Calculated properties

* interstitial H near the interface of SiO2 on Si0.5Ge0.5(001) strained to Si, 0.6 Å into the amorphous SiO2 from interface 1, bonded to 2 Si at charge +1, bonded to 1 Si at charge -1: HISS (remark: one site in one model; its rebonding leaves an atom further out short of a bond; the same calculation in HSE06 missed its lab check) ε(+1/-1) − E_VBM, Si0.5Ge0.5 0.40 eV